Simulation summary

a regular O atom near the interface of SiO2 on Si0.5Ge0.5(001) strained to Si (0.1 Å into the Si0.5Ge0.5 from interface 2, total charge +1, reaction: H in a bond of the channel → H on the interface's O) was studied in HISS (remark: one path at one site in one model; not checked against measurements), where its energy change of the reaction (products minus reactants) equals 0.02 eV.
Within r2SCAN+rVV10, a C dangling bond (backed by three Si, a C adatom on the hollow site) near the interface of SiO2 on the polar faces of 4H-SiC (model 3) (0.5 Å into the amorphous SiO2 from interface 1, the Si face, (0001), of 4H-SiC against SiO2, total charge 0, reaction: C• + H2 → C-H + H) (remark: one path at one site in one model; the reactants have a lower arrangement; the products have a lower arrangement; the same calculation in HSE06 missed its lab check) is found to have an energy change of the reaction (products minus reactants) of -0.31 eV.
a Si DB backed by three Si atoms near the Si(001)/Al2O3 interface (0.5 Å into the Si from interface 2, the lower (001) face of Si against Al2O3, total charge 0, reaction: among the atoms of Si• + HCl, a step that breaks O-H) was studied in r2SCAN+rVV10 (remark: one path at one site in one model; the start was held apart, and is no minimum; the path dips below its end; the start differs between HSE06 and r2SCAN; not checked against measurements), where its energy change of the reaction (products minus reactants) equals 0.17 eV.
a regular Si-O bond near the interface of SiO2 on relaxed Si0.25Ge0.75(001) (2.1 Å into the amorphous SiO2 from interface 1, total charge 0, reaction: among the atoms of Si-O + H2, a step that breaks Si-O and H-H and forms Si-H and O-H) was studied in HISS (remark: one path at one site in one model; not checked against measurements), where its energy change of the reaction (products minus reactants) equals 1.87 eV.
Within HSE, a Ga DB backed by three N atoms near the interface of Si3N4 with the polar faces of Al0.25Ga0.75N (0.6 Å into the Al0.25Ga0.75N from interface 1, the metal face, (0001), of Al0.25Ga0.75N against Si3N4, total charge 0, reaction: Ga-H → bare Ga + H on a nearby anion) (remark: one path at one site in one model; the products have a lower arrangement; not checked against measurements) is found to have an energy change of the reaction (products minus reactants) of 1.69 eV.
a near-interface Ga-O bond in amorphous SiO2/β-Ga2O3(-201) (0.0 Å into the β-Ga2O3 from interface 1, total charge 0, reaction: Ga-O + NH3 → Ga-NH2 + H-O) was studied in HISS (remark: one path at one site in one model; an end point may not be fully relaxed; the path dips below its start; not checked against measurements), where its energy change of the reaction (products minus reactants) equals 0.61 eV.
a normal, non-defective Si-O bond near the interface of HfO2/SiO2 on silicon(110) (1.0 Å into the amorphous SiO2 from interface 1, the upper (110) face of Si against SiO2, total charge 0, reaction: among the atoms of Si-O + HF, a step that breaks O-H and F-H and forms O-H, Si-F, O-Hf and Si-F) was studied in HISS (remark: one path at one site in one model; an end point may not be fully relaxed; not checked against measurements), where its energy change of the reaction (products minus reactants) equals 0.53 eV.
a regular Ge-O bond near the HfO2/Ge(001) interface (0.0 Å into the Ge from interface 1, the upper (001) face of Ge against HfO2, total charge 0, reaction: Ge-O + H2 → Ge-H + H-O) was studied in HISS (remark: one path at one site in one model; the bonds that change differ from those named; an end point may not be fully relaxed; the path dips below its start; the path dips below its end; not checked against measurements), where its energy change of the reaction (products minus reactants) equals 0.11 eV.
Within RPBE, a Ga DB backed by three N atoms near the interface of SiO2 with the polar faces of Al0.25Ga0.75N (0.6 Å into the Al0.25Ga0.75N from interface 1, the metal face, (0001), of Al0.25Ga0.75N against SiO2, total charge 0, reaction: among the atoms of Ga• + HF, a step that breaks F-H and forms Al-F and O-H) (remark: one path at one site in one model; an end point may not be fully relaxed; the path dips below its end; not checked against measurements) is found to have an energy change of the reaction (products minus reactants) of -0.88 eV.
a Ge dangling bond (backed by three Ge) near the interface of GeO2 on Ge(001) (1.5 Å into the Ge from interface 2, total charge 0, reaction: Ge• + HCl → Ge-Cl + H) was studied in r²SCAN (remark: one path at one site in one model; the released atom ends up bonded, not free; an end point may not be fully relaxed; the path dips below its start; the reactants have a lower arrangement; not checked against measurements), where its energy change of the reaction (products minus reactants) equals 0.01 eV.
Within r2SCAN+rVV10, an ordinary near-interface As–As bond in Al2O3/In0.5Ga0.5As(001) (As-terminated substrate) (1.2 Å into the In0.5Ga0.5As from interface 2, the lower As-terminated (001) face of In0.5Ga0.5As against Al2O3, total charge 0, reaction: among the atoms of As-As + HF, a step that breaks As-H, As-As and Al-F and forms As-As, As-H, Al-O, Al-F, O-Al and Al-F) (remark: one path at one site in one model; not checked against measurements) is found to have an energy change of the reaction (products minus reactants) of -0.96 eV.
a Ga dangling bond back-bonded to three N atoms near the Al2O3/Al0.25Ga0.75N(0001) interface (0.9 Å into the Al0.25Ga0.75N from interface 1, the Ga face, (0001), of Al0.25Ga0.75N against Al2O3, total charge 0, reaction: among the atoms of Ga-F + H2O, a step that breaks Ga-F, O-Al, Al-F and O-H and forms O-H, Al-O and Al-F) was studied in r²SCAN (remark: one path at one site in one model; the reactants have a lower arrangement; not checked against measurements), where its energy change of the reaction (products minus reactants) equals -0.17 eV.
Within HISS, an O dangling bond (backed by one Al and one H) near the interface of amorphous Al2O3 on monolayer WSe2 (0.9 Å into the amorphous Al2O3 from interface 2, total charge 0, reaction: O-H + H′2 → O-H′ + HH′) (remark: one path at one site in one model; an end point may not be fully relaxed; not checked against measurements) is found to have an energy change of the reaction (products minus reactants) of 0.00 eV.
oxygen vacancy (V_O) close to the interface between amorphous La2O3 and amorphous SiO2 (1.2 Å into the amorphous SiO2 from interface 1, total charge 0, reaction: Si-Si + H2O → Si-OH + H-Si) was studied in RPBE (remark: one path at one site in one model; the reactants have a lower arrangement; not checked against measurements), where its energy change of the reaction (products minus reactants) equals -0.97 eV.
Within HISS, a Si dangling bond (backed by one Ge, one O and one Si) near the interface of HfO2/SiO2 on Si0.5Ge0.5(001) strained to Si (0.4 Å into the Si0.5Ge0.5 from interface 4, the lower (001) face of Si0.5Ge0.5 against SiO2, total charge 0, reaction: Si-H + H2O → Si-OH + H2) (remark: one path at one site in one model; the molecule starts bonded to another atom; the products have a lower arrangement; not checked against measurements) is found to have an energy change of the reaction (products minus reactants) of 1.03 eV.
an In dangling bond with two As and one O back bonds near the interface between HfO2 and In-terminated InAs(001) (0.3 Å into the InAs from interface 1, the upper cation-terminated (001) face of InAs against HfO2, total charge 0, reaction: among the atoms of In• + HF, a step that breaks As-In and F-H and forms As-H) was studied in LC-ωPBE (remark: one path at one site in one model; the start was held apart, and is no minimum; the path dips below its start; not checked against measurements), where its energy change of the reaction (products minus reactants) equals -0.65 eV.
Ge dangling bond back-bonded to two Ge and one O near the Al2O3/Ge(001) interface (0.3 Å into the Ge from interface 2, the lower (001) face of Ge against Al2O3, total charge 0, reaction: Ge-H + HF → Ge-F + H2) was studied in HSE (remark: one path at one site in one model; the reactants have a lower arrangement; the products have a lower arrangement; not checked against measurements), where its energy change of the reaction (products minus reactants) equals 0.74 eV.